Simulation summary

rhombohedral KLaSeTe (R3m, #160) by hybrid DFT (HSE06) -> D_calc 4.468 g/cm³, nearest-neighbor distance averaged over all atoms 3.189 Å, length of lattice vector a 4.557 Å, unit-cell edge length c 23.84 Å, K-site bond length averaged over the 6 nearest neighbours 3.477 Å
orthorhombic CHf3Si (Cmcm, #63), -2.4% equibiaxial strain in (001), other strain components zero by DFT (r2SCAN) -> average DOS within approximately ±0.2 eV of the Fermi level 0.475 states/eV per atom, strain energy 25.00 meV atom⁻¹, direction-averaged in-plane stress σip (positive for tension) -10.74 GPa
tetragonal Br3CsSn (P4/mbm, #127), +3% equibiaxial strain in (001), other strain components zero by revTPSS -> calculated electronic band gap 0.94 eV
orthorhombic AsGa2In4Sb5 (Pmm2, #25) by DFT (PBEsol) -> ΔHf -0.09 eV/atom
HfPd9Sn2 (P4/mmm) by PET-MAD-S 1.6 (machine-learned potential) -> VRH shear modulus G 59.98 GPa, Young's modulus E in the Hill approximation 158.0 GPa, C11 210.6 GPa, C12 114.3 GPa, C13 110.5 GPa, C33 206.6 GPa
tetragonal ordered InAs0.875Sb0.125 (P-4m2, #115), ε_biax = +2.4% in the (001) plane by DFT (r2SCAN) -> lattice strain perpendicular to the (001) planes -2.769 %
WFeIr6 (P4/mmm) by DFT-LDA -> net magnetic moment μ 0.00 μB/atom
rhombohedral In3S6Sc (R3, #146) by hybrid DFT (HSE06) -> length of lattice vector a 6.559 Å, unit-cell edge length c 17.63 Å, D_calc 4.412 g/cm³, nearest-neighbor distance averaged over all atoms 2.553 Å
monoclinic O8SSeTe2 (Cm, #8), -1.6% axial strain in the [100] direction by hybrid DFT (HSE06) -> longest O bond length in the first coordination shell 2.033 Å, mean ε_trans 0.094 %
tetragonal BaCeCo2O6 (P4/mmm, #123) by MS-PBEl (remark: doubtful) -> net magnetic moment μ 0.00 μB/atom
orthorhombic Al3TaTi2 (Cmmm, #65), -3.6% axial strain in the [100] direction by PBEsol+DMFT -> highest long-lived on-site d-electron moment in the paramagnetic (PM) phase 0.206 μB, largest equal-time local magnetic moment of any d shell 1.633 μB, effective mass enhancement 1.165
delta-GaSe (P63mc, #186), -1.2% axial strain in the [1-100] direction by PET-OMAD-S+D3(BJ) (machine-learned potential) -> strain energy 0.872 meV atom⁻¹, uniaxial normal stress (compression negative) -1.063 GPa
orthorhombic BaCa2Cd (Cmcm, #63) by DFT (PBEsol) -> Debye temperature from elastic wave velocities 152.9 K
La2SbSe (Fd-3m), +1.2% biaxial strain in the (001) plane by hybrid DFT (HSE06) -> average DOS within approximately ±0.4 eV of the Fermi level 0.343 states/eV per atom
TaCo4Cu (F-43m), +4.5% biaxial strain in the (001) plane, other dimensions held by DFT-LDA (remark: doubtful) -> net magnetic moment μ 0.58 μB/atom
L12 Pd3Ti, ε_biax = -2.4% in the (111) plane by optB88-vdW -> calculated electronic band gap 0.00 eV